Computed values

TiNiSi-type MnNiGe was studied in r²SCAN (remark: the magnetic order is undecided), where its magnetization M equals 1.1 μB/atom.
ZrMn4Ga4Al4 in I4/mmm was studied in r²SCAN, where its magnetization M equals 0.8 μB/atom.
LiTaTeO6 in R3 was studied in r²SCAN, where its heat of formation equals -2.1 eV/atom.
GdMoO4Cl in C2/m was studied in r2SCAN+U, where its heat of formation equals -2.6 eV/atom.